Formula & Symmetry & System & Functional & Remark & Electron effective mass [m_e] \\
\hline
HfTiZr2O8 & I-42m & +3% biaxial strain in the (100) plane & GGA-PBE & doubtful & 3.03 \\
ordered In$_{0.5}$Al$_{0.5}$Sb & P-4m2 & (110) biaxial strain, ε = -1% & GGA-PBE & - & 0.04 \\